Simulation summary

At the PBE level, oxygen on the nitrogen site (ON) in B1 scandium nitride (3.7% O doping) shows a lattice constant a of 4.507 Å, a mean distance from the doped site to its 6 nearest neighbours of 2.295 Å and a change in volume per atom of -0.215 %.

At the r2SCAN level, ordered Al0.5In0.3Ga0.2As [Pm] shows an energy of formation of -0.51 eV/atom.

At the PBE level, scandium on the barium site (ScBa) in Cs2BaHfS4 [P-3m1] (1 in every 4 substituted) shows a lattice constant a of 4.052 Å, a lattice constant c of 16.80 Å, a mean distance from the doped site to its 6 nearest neighbours of 2.664 Å and a change in volume per atom of -3.990 %.

According to PBE, a neutral Sb vacancy (site 5 of 5) in In2Al3Sb5 [P1] (30-atom cell) has a computed gap between filled and empty levels of 0.000 eV.